- adsorbed HCl on Si-terminated CoSi$_{2}$(111): detailed balance with unit sticking on optB88-vdW//rev-vdW-DF2 (remark: the same calculation in rev-vdW-DF2 missed its lab check on binding energies) log10 k$_{des}$ (s⁻¹) at 200 °C 11.6, log10 k$_{des}$ (s⁻¹) at 300 °C 12.0, log10 k$_{des}$ (s⁻¹) at 400 °C 12.2
- alpha-quartz SiO2 [P3221], C on Si's site next to F on O's site, charge 0, spin 1/2, about C1 symmetry, nucleus: Si with 4 O at 1.61 to 1.64 Å, 2.66 Å from the atom with the most spin: hybrid DFT (HSE06) (remark: the isotropic part lacks core polarization) ²⁹Si principal hyperfine coupling constant (smallest in magnitude) -4.60 MHz, middle principal silicon-29 HFC value by magnitude -4.82 MHz, largest-magnitude principal component of A(²⁹Si) -9.40 MHz
- H-adsorbed NiAl(110) (θ = 26.0 H/nm², initially adsorbate-free surface), reaction 1/2 H2(g) → H(surface), periodic surface cell, 0.92 nm² in area: r²SCAN+rVV10 (remark: this method missed its lab check; a rebuilt layer, which a real surface needn't reach) mean energy of reaction for building up this coverage from zero -0.04 eV, avg. reaction energy, initial coverage 17.3 nm⁻², final coverage as stated 0.32 eV
- pristine TiN(100), C atom (bonded to 3 C and Ru; one of 2 alike) of intact adsorbed tricarbonyl(2,3-dimethylbutadiene)ruthenium, adsorbed at an areal density of 0.86/nm²: r²SCAN ΔSCF on r²SCAN+rVV10 geometries (remark: not checked against measurements; a charge-transfer final state, so the main line may lie higher) core-level C 1s binding-energy shift (relative to C bonded to 3 C and Ru in gaseous Ru(dmbd)(CO)3, after adding the adsorbate-free surface's work function) -2.85 eV, final-state (screening) part of the C 1s shift (relative to C bonded to 3 C and Ru in gaseous Ru(dmbd)(CO)3, after adding the adsorbate-free surface's work function) -1.95 eV
- otherwise H-covered Si(001)-2×1, reaction CH3* + H* → CH4(g) (recombinative desorption) at the two atoms of one dimer (Si-CH3 and Ge-H), 2.36 nm² cell: transition-state theory on r²SCAN+rVV10 (remark: this method missed its lab check on barriers; a higher saddle may lie on the way; other bonds change too; the surface rearranged as it relaxed) common logarithm of the reaction rate constant over the barrier (s⁻¹) at T = 400 °C -5.3, common logarithm of the reaction rate constant over the barrier (s⁻¹) at T = 600 °C -1.0, common logarithm of the reaction rate constant over the barrier (s⁻¹) at T = 800 °C 1.7, common logarithm of the reaction rate constant over the barrier (s⁻¹) at T = 1000 °C 3.6
- elemental silicon (Si) [No. 227], Al on Si's site at the Frank partial of interstitial type, Burgers vector 1/3⟨111⟩, line along ⟨110⟩, fault plane (111), core structure: 5/7 ring, with every atom fourfold, one defect per 15.4 Å of line: dielectric-dependent r²SCAN hybrid on r²SCAN geometries (remark: the same calculation in r2SCAN missed its lab check) E$_{b}$ to the dislocation (q = -1, E$_{b}$ > 0 attractive) 0.69 eV
- gas-phase dissociation AlMe3(OH2)⁺ → AlMe2(OH2) + CH3⁺: ωB97M-V//ωB97X-D3(BJ) (remark: not checked against measurements) D(0 K) 5.47 eV
- tetragonal ZrO$_{2}$ in P42/nmc with Si at 3.12% of the cation sites and uncompensated O vacancies at 1.56% of the O sites, fully relaxed, single Zr$_{31}$SiO$_{63}$ SQS: DFT (PBEsol) (remark: the same calculation in r2SCAN+rVV10 missed its lab check) energy relative to the polar o-phase (Pca2_1) -2.4 meV per formula unit
- GeH$_{3}$⁻ formation from Zr(GeH$_{3}$)Cl$_{3}$ by gas-phase DEA with loss of neutral ZrCl$_{3}$: PBE0-D3(BJ)//ωB97X-D3(BJ) (remark: not checked against measurements) minimum energy thermochemically required for the reaction at 0 K 0.74 eV
- reaction Ru(CO)$_{4}$(N$_{2}$)(g) + e⁻ → Ru(CO)$_{3}$(N$_{2}$)⁺(g) + CO(g) + 2e⁻: PBE0-D3(BJ)//ωB97X-D3(BJ) (remark: not checked against measurements) minimum energy thermochemically required for the reaction at 0 K 8.62 eV
- Mg(C$_{6}$H$_{13}$N)(C$_{5}$H$_{5}$)$_{2}$(cr) (SMILES code NC$_{1}$CCCCC$_{1}$ for C$_{6}$H$_{13}$N), molecular crystal, SG P21/c, 8 f.u./primitive cell: rev-vdW-DF2 (remark: this method missed its lab check on differences between like compounds; the molecule's bonding changes as it leaves the crystal; this functional's sublimation energies depend on the pseudopotentials) vibrationless sublimation energy Δ$_{sub}$E at 0 K 138.9 kJ/mol, enthalpy of sublimation at 298 K, estimated as the static sublimation energy minus 2RT 133.9 kJ/mol, E(unrelaxed isolated molecule) − E(crystal per molecule) 149.3 kJ/mol, energy change on relaxing an isolated molecule from its crystal geometry -10.5 kJ/mol
- clean NiSi(010) (Pnma setting, b the shortest axis), surface Ni atom (bonded to 5 Si, and to W of the adsorbate; 0.1 Å below the adsorbate-free surface's top heavy atom) beside reacted WCl6 (split into Cl4W (on Ni and Si) and 2 × Cl (on Si)), adsorbed at an areal density of 0.89/nm²: RPBE ΔSCF on r²SCAN+rVV10 geometries (remark: its lab check passed, but had no case like this; the thin slab distorts; the surface is metastable, as it has a lower form; other products may be lower) Ni 2p3/2 CLS relative to the substrate component -0.49 eV
- low-density non-crystalline InGaZnO$_{4}$ (mass density 5.24 g/cm³), O atom (bonded to 2 In and 2 Zn; to 2 In and 1 Zn without the defect; 3.39 Å from the defect) at interstitial H (charge -1; as a hydroxyl; nearest metals In at 2.6 Å, In at 2.6 Å, Ga at 2.7 Å, Ga at 2.8 Å and In at 2.8 Å): HSE06 on r²SCAN geometries (remark: such values missed their lab check; a learned potential made the glass; metals trap two of the electrons, and in HSE06 such forms are almost never as stable as charge +1) ¹⁷O C_Q 4.76 MHz
- wurtzite GaN with B on 16.7% of the cation sites, stress-free, one quasi-random Ga40B8N48 cell, uniform polarization reversal through the layered hexagonal structure: DFT (r2SCAN) (remark: not checked against measurements) polarization reversal barrier 384.8 meV per formula unit, total energy change on polarization reversal with the dopant configuration frozen 4.7 meV per formula unit
- tetragonal ZrO$_{2}$ in P42/nmc with Si at 6.25% of the cation sites and uncompensated O vacancies at 3.12% of the O sites, fully relaxed, single Zr$_{30}$Si$_{2}$O$_{62}$ SQS: DFT (PBEsol) (remark: the same calculation in r2SCAN+rVV10 missed its lab check) energy relative to the polar o-phase (Pca2_1) -17.3 meV per formula unit
- gaseous Pd(OH), name: hydroxopalladium: ωB97M-V//ωB97X-D3(BJ) (remark: not checked against measurements) vertical ionisation energy (VIE) 9.02 eV, adiabatic ionization potential 8.95 eV, E(neutral) − E(anion) with both at the neutral equilibrium geometry 1.12 eV, EA_adiab 1.18 eV, vertical electron detachment energy of the anion 1.22 eV